First-principles data

Mo (space group Im3̄m, no. 229), Al-Cl pair (Al on Mo's site and Cl on Mo's site), 108-site supercell, 2.85 Å apart, on lattice sites 3.15 Å apart, sharing 4 host neighbours by r2SCAN -> shortest chlorine-molybdenum distance 2.51 Å, off-centre shift of chlorine relative to its lattice site 0.45 Å
ZB Zn₀.₆₇Mg₀.₃₃O:Na (Na on 8.33% of cation sites, compensating V_O on 4.17% of O sites), stress-free, one quasi-random Zn28Mg16Na4O46 cell by r2SCAN+rVV10 (remark: not checked against measurements) -> energy relative to the wurtzite phase 41.3 meV per formula unit
(111) BaF₂ surface, reaction BaH* + F* + H2(g) → BaH2* + HF(g) at a top Ba atom (originally bonded to 7 F), 1.48 nm² cell by RPBE//r2SCAN+rVV10 (remark: not checked against measurements) -> reaction energy of the ligand uptake step 2.32 eV
aqueous speciation reaction [Mn(C₆H₆O₇)(H₂O)₃] + H₂O = [Mn(C₆H₅O₇)(H₂O)₄]^- + H^+, ligand, in any protonation state: citrate by r2SCAN-D4/SMD//B3LYP-D4 with 12 explicit outer waters (remark: the same calculation in ωB97M-V/SMD missed its lab check; the method's mean absolute error on like measurements is 2.6 log units) -> −log₁₀ K_a (T = 25 °C) 1.2
isolated slab with 6 metal-atom layers built from bulk P42/nmc ZrO₂ in the (101) orientation, indexed on a 3.6 × 3.6 × 5.2 Å cell, with 2 H2O taken up on each face, doped with 2 Gd for Zr and 1 O vacancy per 45 Å² cell, dopants in the second cation layer by LDA on r2SCAN+rVV10 geometries (remark: not checked against measurements; includes a lasting rearrangement of the host) -> solution energy with chemical potentials set by bixbyite-type Gd₂O₃ and m-ZrO₂ -0.602 eV per Gd
HfN (space group Fm3̄m, no. 225), free-standing 1.75 nm thick (110) film, 11 atomic layers, 300 K, current along [001] by PBEsol on rescaled r2SCAN geometries (remark: not checked against measurements) -> ballistic conductance normalised to width 20.0 G₀/nm, Sharvin conductance per unit area 0.888 ×10¹⁵ S/m², ballistic conductance per unit area relative to bulk 0.823, CRTA conductivity divided by the bulk value at identical τ 0.651, percentage of ballistic conductance carried by majority-spin electrons 52 %
amorphous gallium zinc oxide with an atomic Ga:Zn ratio of 5:1, O atom (neighbours Ga at 1.82 Å (which has 5 O), Zn at 1.89 Å (4 O), Zn at 1.99 Å (3 O); 2.48 Å from the defect) at an O vacancy (charge 0; the missing O was bonded to 2 Ga and 2 Zn; nearest metals Zn at 1.6 Å, Ga at 1.6 Å, Zn at 2.2 Å, Ga at 2.3 Å and Ga at 3.2 Å), 1 eV broadening, energy scale calibrated to ZnO's measured peak by r2SCAN with half a core hole (remark: such values missed their lab check; a learned potential made the glass) -> photon energy at which the O K-edge absorption cross section first reaches 0.25 Mb 532.31 eV, normalized first moment of the O K-edge XAS spectrum over 528–548 eV 539.03 eV, O K-edge XAS peak position (1st of 3 peaks) 536.1 eV, energy position of oxygen K-edge XANES peak 2 of 3 541.8 eV, oxygen K-edge NEXAFS peak position (3rd peak out of 3) 544.6 eV
MgO (space group Fm3̄m, no. 225), silver incorporated on the magnesium sublattice (AgMg), charge +2, spin 1/2, about D4h symmetry by r2SCAN on HSE06 geometries -> net unpaired spin on all silver atoms combined 0.32 electrons, net unpaired spin on all magnesium atoms combined 0.01 electrons, net unpaired spin on all oxygen atoms combined 0.67 electrons
diamond-cubic Ge, carbon-bismuth pair (CGe–BiGe), net spin 1 μB at charge 0 and 0 μB at charge -1 by HSE06 + one-dimensional multiphonon theory (remark: from an extrapolated curve; other routes probably dominate; such values missed their lab check badly, and real capture can be far faster) -> direct nonradiative multiphonon hole capture cross section at T = 300 K, initial charge state -1 1.2e-18 cm², direct nonradiative multiphonon hole capture cross section at T = 150 K, initial charge state -1 3e-21 cm², direct nonradiative multiphonon hole capture cross section at T = 450 K, initial charge state -1 2.7e-17 cm², hole capture coefficient C_p at 300 K by direct multiphonon capture, initial charge state -1 2.2e-11 cm³/s, E_a(σ_p) near 300 K, q = -1 before capture 0.22 eV
rutile GeO2 (space group P42/mnm), Ir on Ge's site, charge +1, spin 1, about D2h symmetry, nucleus: O with 3 Ge at 1.88 to 1.90 Å, 3.92 Å from the atom with the most spin, mean of 8 alike by r2SCAN on HSE06 geometries -> eQV_zz/h at the ¹⁷O nucleus 7.79 MHz, site spin magnetisation (Voronoi-cell integration) 0.007 electrons
tetragonal SrTiO3 (space group I4/mcm), vacancy of Ti, net spin 1 μB at charge -3 and 0 μB at charge -4 by r2SCAN + one-dimensional multiphonon theory with HSE06 coupling (remark: one charge is never the lowest (negative U); one charge would lose its carrier to a band; depends on the cell's size; may include a distortion of the host itself; from an extrapolated curve; other routes probably dominate; such values missed their lab check badly, and real capture can be far faster) -> direct nonradiative multiphonon hole capture cross section at T = 300 K, initial charge state -4 1.2e-22 cm²
clean (0001) surface of β-Si₃N₄, N atom (bonded to 2 C and Si, and to Si of the surface; one of 2 alike) of intact adsorbed SiH(NMe2)3, coverage 0.67 per nm² by r2SCAN+rVV10 (remark: the surface is metastable, as it has a lower form; at best metastable, as a reacted form is lower) -> internuclear distance of the nitrogen-carbon bond 1.50 Å, internuclear distance of the nitrogen-silicon bond 1.89 Å, N–Si bond length to the surface 1.93 Å, height relative to the topmost heavy atom of the surface before adsorption 1.5 Å
α-quartz SiO₂, sulfur-hafnium pair (SO–HfSi), charge -1, spin 1/2, about C1 symmetry, nucleus: O with 2 Si at 1.59 to 1.64 Å, 3.82 Å from the atom with the most spin by PBEsol on HSE06 geometries (remark: this charge is never the stable one) -> isotropic ¹⁷O HFCC -22.0 MHz, ¹⁷O dipolar hyperfine coupling T (A∥ = a_iso + 2T) -4.09 MHz, eQV_zz/h at the ¹⁷O nucleus -4.76 MHz, site spin magnetisation (Voronoi-cell integration) 0.038 electrons
MgF₂ (space group P4₂/mnm, no. 136), rutile-type structure, in tension along [001], other stresses relaxed by r2SCAN -> stored elastic energy at 1% elongation 0.6 meV per atom, stored elastic energy at 2.5% elongation 3.6 meV per atom, stored elastic energy at 5% elongation 13.6 meV per atom, stored elastic energy at 7.5% elongation 29.3 meV per atom, stored elastic energy at 10% elongation 49.8 meV per atom, stored elastic energy at 12.5% elongation 73.9 meV per atom
Si₀.₅Ge₀.₅(100) p(2×2) buckled-dimer surface with 13.1 H atoms nm⁻² adsorbed on the initially clean surface, removal of one surface atom as SiH3(g), 1.23 nm² cell by RPBE//r2SCAN+rVV10 (remark: not checked against measurements; a rebuilt layer, which a real surface needn't reach; an upper bound; one random arrangement of the alloy) -> E_rem, lowest value among the sites found, any ligands sourced from the surface 2.38 eV
the reaction SiH2I2* → SiH2I* + I* on Si-terminated tetragonal MoSi2(112) precovered with 6.5 Br per nm², 1.24 nm² cell by harmonic transition-state theory on r2SCAN+rVV10//rev-vdW-DF2 (remark: the same calculation in rev-vdW-DF2 missed its lab check on clean surfaces' barriers; the surface itself rearranges; the layer has a lower arrangement that the search missed; the barrier may be too high, as the path starts above the reactants' lowest state; the layer rearranges into a higher form than its reference, and a lower one may exist) -> log10(k_f/s⁻¹) at 200 °C -13.2, log10(k_f/s⁻¹) at 300 °C -8.8, log10(k_f/s⁻¹) at 400 °C -5.6
zircon-type HfSiO₄, nitrogen-nitrogen pair (NO–NO), charge +1, spin 1/2, about C1 symmetry, nucleus: N with 1 N at 1.37 Å, 1 Si at 1.78 Å and 1 Hf at 2.14 Å, part of the defect and with the most spin by HSE06 (remark: a lower, rearranged state exists) -> isotropic ¹⁴N hfcc 28.3 MHz, ¹⁴N anisotropic hyperfine constant b (A∥ = a + 2b) 31.2 MHz, quadrupolar coupling constant C_Q for nitrogen-14 -4.24 MHz, asymmetry parameter η 0.40, site spin magnetisation (Voronoi-cell integration) 0.607 electrons, net s-electron spin within the atom's projector augmented-wave sphere 0.017 electrons
wurtzite GaN, lithium-magnesium pair (Liᵢ–Mg_Ga), charge 0, atom: Li with 3 N at 1.94 to 2.00 Å, 1 Mg at 2.30 Å and 5 Ga at 2.32 to 2.46 Å, part of the defect by r2SCAN ΔSCF (remark: such values missed their lab check, which had only other elements) -> Li 1s core-level shift with respect to Li_Ga in the -2 charge state 3.51 eV, initial-state component of the Li 1s XPS chemical shift, referenced to lithium substituting for gallium in the -2 charge state 3.95 eV, final-state component of the Li 1s CLS (vs. Li_Ga with q = -2) -0.44 eV
breaking of the Si-O bond in a cluster model of SiO₂, SiF₃-OSi(OH)₃, on reaction with F⁻ in the aqueous phase, 2 further explicit waters, etchant at 1 mol/L, associative path by LC-ωPBE-D3(BJ)/SMD//B3LYP-D4 (remark: this method missed its lab check) -> free energy of the pre-reaction complex with respect to the isolated reactants at 25 °C 3.0 kJ/mol, G(first intermediate, adduct) − G(separated reactants) at 25 °C -45.4 kJ/mol, Gibbs free energy change ΔG on going from the separated reactants to the second TS (Si–O bond formation) at 25 °C -22.9 kJ/mol, ΔG of the second intermediate vs. separated reactants (adduct, 25 °C) -36.5 kJ/mol, Gibbs free energy of TS3 (2 H transfers) relative to the separated reactants at 25 °C -2.4 kJ/mol, G(INT3, adduct) − G(separated reactants) at 25 °C -13.7 kJ/mol
gas-phase SnH₃(CH₃) + AlH₃ ligand-exchange product complex before dissociation into SnH₄ and AlH₂(CH₃), singlet by ωB97X-D3(BJ) -> Sn-C internuclear distance for the bond broken in going from reactants to products 4.10 Å, Sn-C MBO (bond broken on reaction) 0.00, Al-H internuclear distance for the bond broken in going from reactants to products 1.93 Å, Al-H MBO (bond broken on reaction) 0.23, Sn–H distance (bond formed in the reaction) 1.75 Å, Mayer bond order of the Sn–H bond formed in the reaction 0.71
β-Ga₂O₃ (space group C2/m, no. 12), titanium incorporated on the gallium sublattice (TiGa), charge 0, spin 1/2, on the Ga site with 6 O at a mean 2.00 Å, about Cs symmetry, nucleus: Ga with 6 O at 1.93 to 2.07 Å, 3.07 Å from the atom with the most spin, mean of 2 alike by r2SCAN on HSE06 geometries -> site spin magnetisation (Voronoi-cell integration) 0.011 electrons
neutral aqueous hydrolysis of In(OH)₂(H₂O)–AsH₂ (a cluster mimicking InAs) at the In–As bond, 6 further explicit waters, in pure water, hydrolysis by LC-ωPBE-D3(BJ)/SMD//B3LYP-D4 (remark: this method missed its lab check; the metal has fewer neighbors than in many solids, so may react far more easily than its film; the metal may hold too few waters; ωB97M-V's barriers on metals are below measured ones) -> maximum Gibbs energy rise from the reactants or any minimum to a later transition state at 25 °C 84.7 kJ/mol, log10 of the reaction rate per bond in 1/s from the Eyring equation for pure water at 25 °C -2.1
anatase TiO₂ (space group I4₁/amd, no. 141), Ruᵢ migration, path: the lowest for long-range travel, charge +4 by r2SCAN (remark: a rival form or path lies close; the supercell may bias an open shell's anisotropy; not checked against measurements) -> biaxial strain sensitivity of the activation energy for migration, (001) plane, tension positive 153 meV/%, minimum strain derivative of the migration barrier over orientations, uniaxial stress along [100] (tensile strain positive) 17 meV/%, max. dE_m/dε over orientations (uniaxial stress ∥ [100], tensile ε > 0) 107 meV/%
Mn at the Σ19 (331)[11̄0] symmetric tilt CSL boundary in fcc Cu, substituting for Cu, 0.9 solute atoms per nm² by LDA + Landauer transport (remark: the same calculation in r2SCAN missed its lab check on pure metals' clean boundaries; the functionals differ widely on the added resistance; what a magnetic solute adds depends strongly on the functional; may not be converged) -> specific resistance for spin-up electrons 0.494 fΩ m², spin-resolved specific resistance (spin down) 0.660 fΩ m²